With PBE with spin-orbit coupling, by independent particles and with the shift to HSE06's gap, where absorption reaches 1 per μm, we obtain for IrTe6Cl3 (R-3c, No. 167) (gap: HSE06, wavelength: 589, thickness: 500) (remark: by direct transitions alone, 0.43 eV above the indirect gap) a photon energy at which absorption reaches 1 per μm with spin-orbit coupling of 1.79 eV.